First-principles data

DFT-r2SCAN predicts that helium trapped by the titanium vacancy in hexagonal Ti5Si3 [P63/mcm] (lowest-energy Ti site, He coordinated by 8 Ti and 6 Si) has an energy quantum of the softest of the three localised helium vibrations with the host held fixed of 45 meV, a second-lowest of the three local vibrational mode energies of He (host atoms fixed) of 65 meV and a highest of the three localised-mode energies of helium (frozen host) of 65 meV.
DFT-r2SCAN predicts that interstitial helium diffusion in cubic AlIr [Pm-3m] (rate-limiting transition state for 3D diffusion, He with 2 Al and 2 Ir neighbors) (remark: the real crystal is probably full of vacancies, unlike this ideal one) has a lower He vibrational frequency ħω normal to the jump path in a rigid host lattice of 72 meV and a higher vibrational energy ħω of He perpendicular to the migration path (host atoms fixed) of 76 meV.